formula	case	method	remark	smallest bond length d(O–Y) [Å]	longest O–Y bond length [Å]	O–Hf bond length to the adsorbate [Å]
hydroxylated (111) surface of bixbyite-type Y₂O₃ with a bridging OH coverage of 3.1 nm⁻²	surface O atom (bonded to 2 Y, and to Hf of the adsorbate; 0.3 Å above the adsorbate-free surface's top heavy atom) beside the adsorbed product of the step O-H* + HfCl4 → O-HfCl3* + HCl, surface coverage 0.52 nm⁻²	r2SCAN+rVV10	the product may have lower forms	2.52	2.54	1.91